DFT results

DFT-r2SCAN gives MoN₂Sc [No. 186] a mean atomic volume of 10.7 Å3/atom.

DFT-r2SCAN predicts that CaMgIn2O5 [Cmcm] has a mean atomic volume of 12.0 Å3/atom.

DFT-r2SCAN predicts that O₅PmScSi [No. 14] (remark: 4f moments left out) has a total magnetic moment per atom of 0.00 Bohr magnetons per atom.

DFT-r2SCAN predicts that Nb₂O₅Ru [No. 11] has an E_f of -2.42 eV/atom.

DFT-r2SCAN gives Co₁₈H₂₄Lu₁₃ [No. 123] a theoretical density of 9.31 g cm⁻³, a formation energy ΔEcp relative to the most competing phases of 39 meV/atom, a cohesive energy Ec of 4.06 eV/atom and a total density of states (TDOS) at EF of 0.35 per eV per atom.

r2SCAN+rVV10 gives AgSbSe [Pbca] a B0 of 40 GPa.

DFT-r2SCAN predicts that H₆SiSr [No. 15] has a B0 of 40 GPa.

DFT-r2SCAN gives Mn₆NbV (113) [No. 123] a vacuum work function of 4.05 eV.

DFT-r2SCAN gives orthorhombic perovskite O₃RhSr a mean atomic volume of 12.1 Å3/atom.

DFT-r2SCAN predicts that Al₉Ga₆IrSc₁₆ [No. 225] has a theoretical density of 4.35 g cm⁻³, a cohesive energy Ec of 4.34 eV/atom and a total density of states (TDOS) at EF of 0.347 per eV per atom.

DFT-r2SCAN predicts that CeCu₄Mg [No. 216] has an E_f of -0.15 eV/atom.

r2SCAN+U predicts that iron tetrafluoride [No. 43] has a modulus of rigidity of 19 GPa and a Young's modulus E of 48 GPa.